{"formula": "hydroxylated MgO(111) (13.1 bridging OH/nm²)", "case": "In atom (bonded to 3 C, and to O of the surface) of intact adsorbed InMe3, surface coverage 1.09 nm⁻²", "xc": "r2SCAN ΔSCF on r2SCAN+rVV10 geometries", "remark": "its lab check passed, but had no case like this; its calibration, in a metal, may not carry over", "In 3d5/2 binding energy (referenced to the vacuum level of the adsorbate-free surface, calibrated to one measured line) [eV]": 447.26}
{"formula": "bixbyite In2O3 exposing an adsorbate-free (111) plane", "case": "surface In atom (bonded to 5 O, and to O of the adsorbate; 1.0 Å below the adsorbate-free surface's top heavy atom; one of 2 alike) beside intact adsorbed acetylacetone (enol), surface coverage 0.56 nm⁻²", "xc": "r2SCAN ΔSCF on r2SCAN+rVV10 geometries", "remark": "its calibration, in a metal, may not carry over; at best metastable, as a reacted form is lower", "In 3d5/2 binding energy (referenced to the vacuum level of the adsorbate-free surface, calibrated to one measured line) [eV]": 449.45}
{"formula": "α-SiO2(0001) (quartz) with 9.7 geminal Si–OH groups per nm²", "case": "In atom (in C2H6In; bonded to 2 C, and to 2 O of the surface) of the adsorbed product of the step O-H* + InMe3 → O-InMe2* + CH4, surface coverage 0.70 nm⁻²", "xc": "PBEsol ΔSCF on r2SCAN+rVV10 geometries", "remark": "its lab check passed, but had no case like this; its calibration, in a metal, may not carry over; the product may have lower forms", "In 3d5/2 binding energy (referenced to the vacuum level of the adsorbate-free surface, calibrated to one measured line) [eV]": 450.46}
{"formula": "clean In0.5Ga0.5As(110)", "case": "surface In atom (bonded to 3 As, and to Cl of the adsorbate; 0.5 Å below the adsorbate-free surface's top heavy atom) beside intact adsorbed HfCl4, surface coverage 0.69 nm⁻²", "xc": "r2SCAN ΔSCF on r2SCAN+rVV10 geometries", "remark": "its lab check passed, but had no case like this; the alloy is an ordered stand-in; its calibration, in a metal, may not carry over", "In 3d5/2 binding energy (referenced to the vacuum level of the adsorbate-free surface, calibrated to one measured line) [eV]": 449.28}